| Crystal | Space group | Functional | Result | measured |
|---|---|---|---|---|
| MoLu2O6 | P2/c | r2SCAN+U | crystallographic density Dx 8.43 g/cc; decomposition energy (negative if stable) -33 meV atom⁻¹ | - |
| Ga5ZnTa2 | P-4m2 | r²SCAN | crystallographic density Dx 10.41 g/cc; decomposition energy (negative if stable) -5 meV atom⁻¹; energy of cohesion 4.17 eV/atom; density of states at the Fermi level 0.20 per eV per atom | - |
| ZnSiAs2 | Pmc2_1 | r2SCAN+rVV10 | crystallographic density Dx 4.75 g/cc; decomposition energy (negative if stable) 33 meV atom⁻¹; energy of cohesion 3.39 eV/atom | ZnSiAs2 (chalcopyrite, I-42d): density = 4.7 g/cm³ |
| Mg3CdPo4 | I-42m | r2SCAN+rVV10 | crystallographic density Dx 5.78 g/cc; decomposition energy (negative if stable) 3 meV atom⁻¹; energy of cohesion 2.69 eV/atom | - |
| Be2ZnO3 | Cmc2_1 | r²SCAN | crystallographic density Dx 4.44 g/cc; decomposition energy (negative if stable) 21 meV atom⁻¹; energy of cohesion 5.44 eV/atom | - |
| PbCaSr2Se4 | P4/mmm | r2SCAN+rVV10 | crystallographic density Dx 5.28 g/cc; decomposition energy (negative if stable) 17 meV atom⁻¹; energy of cohesion 4.43 eV/atom | - |
| tetragonal PtS | - | r²SCAN | crystallographic density Dx 10.04 g/cc; decomposition energy (negative if stable) -113 meV atom⁻¹ | density = 10.04 g/cm³ (298 K) |
| Sn3Mn3La2Sr | P4/nmm | r²SCAN | crystallographic density Dx 6.06 g/cc; decomposition energy (negative if stable) 17 meV atom⁻¹; energy of cohesion 3.81 eV/atom; density of states at the Fermi level 0.11 per eV per atom | - |
| Ti5Be2MgCN6 | R3m | r²SCAN | crystallographic density Dx 4.66 g/cc; energy of cohesion 6.14 eV/atom; density of states at the Fermi level 0.289 per eV per atom | - |
| Pt5SbSe3 | P21 | r²SCAN | crystallographic density Dx 12.67 g/cc; energy of cohesion 4.65 eV/atom; density of states at the Fermi level 0.331 per eV per atom | - |
| NiCoTaTi | F-43m | r²SCAN | crystallographic density Dx 10.33 g/cc; decomposition energy (negative if stable) 122 meV atom⁻¹; energy of cohesion 5.71 eV/atom; density of states at the Fermi level 0.75 per eV per atom | - |
| CsW2NO2F14 | P-1 | r2SCAN+rVV10 | crystallographic density Dx 4.70 g/cc; decomposition energy (negative if stable) -10 meV atom⁻¹; energy of cohesion 4.53 eV/atom | - |